Simulation summary

## Sc3In3AlN7 (R3m)
DFT (PBEsol) results
elastic constant C13: 100.1 GPa
elastic constant C33: 397.6 GPa
elastic constant C44: 101.1 GPa
Poisson's ratio (Voigt–Reuss–Hill average): 0.253
polycrystalline longitudinal elastic wave velocity v_l: 7.574 km s⁻¹
transverse acoustic velocity v_T in polycrystalline form: 4.355 km s⁻¹

## BaInSb (P3m1)
DFT (PBEsol) results
elastic constant C13: 26.30 GPa
elastic constant C33: 33.78 GPa
elastic constant C44: 27.50 GPa
Poisson's ratio (Voigt–Reuss–Hill average): 0.298
polycrystalline longitudinal elastic wave velocity v_l: 3.001 km s⁻¹
transverse acoustic velocity v_T in polycrystalline form: 1.609 km s⁻¹

## Ti2GaC (R3m)
DFT (PBEsol) results
elastic constant C13: 66.76 GPa
elastic constant C33: 285.1 GPa
elastic constant C44: 100.5 GPa
direction-averaged Drude plasma frequency: 3.727 eV
Drude plasma frequency for light polarized in the basal plane: 4.438 eV
intraband plasma energy for polarisation parallel to the c axis: 1.512 eV

## Ag2MgSnCl6 (R3)
hybrid DFT (HSE06) results
elastic constant C13: 29.46 GPa
elastic constant C33: 42.86 GPa
elastic constant C44: 9.66 GPa
Poisson's ratio (Voigt–Reuss–Hill average): 0.386
polycrystalline longitudinal elastic wave velocity v_l: 3.585 km s⁻¹
transverse acoustic velocity v_T in polycrystalline form: 1.545 km s⁻¹

## BaCu2Ni (R3m)
DFT (PBEsol) results
elastic constant C13: 21.55 GPa
elastic constant C33: 104.6 GPa
elastic constant C44: 8.58 GPa
direction-averaged Drude plasma frequency: 4.626 eV
Drude plasma frequency for light polarized in the basal plane: 5.329 eV
intraband plasma energy for polarisation parallel to the c axis: 2.723 eV

## InAl4Sb3As2 (I-4m2)
DFT (PBEsol) results
elastic constant C13: 43.38 GPa
elastic constant C33: 83.29 GPa
elastic constant C44: 38.52 GPa
Poisson's ratio (Voigt–Reuss–Hill average): 0.276
H_V (empirical estimate): 4.546 GPa
polycrystalline longitudinal elastic wave velocity v_l: 4.681 km s⁻¹

## Sr2CaSe3 (P-3m1)
DFT (PBEsol) results
elastic constant C13: 32.08 GPa
elastic constant C33: 78.33 GPa
elastic constant C44: 38.87 GPa
Poisson's ratio (Voigt–Reuss–Hill average): 0.235
polycrystalline longitudinal elastic wave velocity v_l: 4.465 km s⁻¹
transverse acoustic velocity v_T in polycrystalline form: 2.629 km s⁻¹

## IrCo4 (I4/m)
DFT (PBEsol) results
elastic constant C13: 158.6 GPa
elastic constant C33: 295.4 GPa
elastic constant C44: 186.9 GPa
maximum local spin moment: 1.270 Bohr magnetons
Poisson's ratio (Voigt–Reuss–Hill average): 0.245
polycrystalline longitudinal elastic wave velocity v_l: 5.449 km s⁻¹

## Ti2Pt (I4/mmm)
rev-vdW-DF2 results
elastic constant C13: 132.7 GPa
elastic constant C33: 221.5 GPa
elastic constant C44: 101.2 GPa
Poisson's ratio (Voigt–Reuss–Hill average): 0.310
polycrystalline longitudinal elastic wave velocity v_l: 5.132 km s⁻¹
transverse acoustic velocity v_T in polycrystalline form: 2.695 km s⁻¹

## CoNiTe2O2 (P4mm)
DFT (PBEsol) results
elastic constant C13: 69.00 GPa
elastic constant C33: 117.4 GPa
elastic constant C44: 5.01 GPa
maximum local spin moment: 0.493 Bohr magnetons
Poisson's ratio (Voigt–Reuss–Hill average): 0.403

## ordered Sr0.8Ba0.2S (I4/mmm)
hybrid DFT (HSE06) results
elastic constant C13: 19.45 GPa
elastic constant C33: 109.5 GPa
elastic constant C44: 25.31 GPa
Poisson's ratio (Voigt–Reuss–Hill average): 0.235
polycrystalline longitudinal elastic wave velocity v_l: 4.949 km s⁻¹
transverse acoustic velocity v_T in polycrystalline form: 2.913 km s⁻¹

## Pb2TeCl2 (P-3m1)
DFT (PBEsol) results
elastic constant C13: 33.98 GPa
elastic constant C33: 33.82 GPa
elastic constant C44: 25.57 GPa
Poisson's ratio (Voigt–Reuss–Hill average): 0.343
polycrystalline longitudinal elastic wave velocity v_l: 2.819 km s⁻¹
transverse acoustic velocity v_T in polycrystalline form: 1.377 km s⁻¹